Calculated properties

WC predicts that Cu2GaAlO4 (P-3m1) has a mean electron effective mass of 0.52 electron masses. r²SCAN gives ScYO3 (R3c) (under uniaxial strain of -2.25% in the [0001] direction, other dimensions fixed) a mean electron effective mass of 1.09 electron masses. DFT-LDA gives KMgLaTeO6 (F-43m) a mean electron effective mass of 0.38 electron masses. PBE+D2 gives TiRuO3 (R3c) (at 7.5 GPa) a mean electron effective mass of 1.22 electron masses. GGA-PBEsol gives Cd3HgS4 (P3m1) (+2% uniaxial strain along [11-20]) a mean electron effective mass of 0.07 electron masses. r²SCAN gives cubic LaAlO3 (Pm-3m) a mean electron effective mass of 0.55 electron masses. GLLB-SC gives spinel CdAl2O4 (Fd-3m) (-1.6% strain applied along the [001] axis) a mean electron effective mass of 0.37 electron masses. GGA-PBEsol predicts that delafossite ScCuO2 (R-3m) (6 GPa) has a mean electron effective mass of 0.61 electron masses.